DFT results

1. ordered Ta2Ge0.5Si0.5, (101)-oriented film, about 8 Å thick, with Ti for the outermost Ge: GGA-PBEsol work function 4.05 eV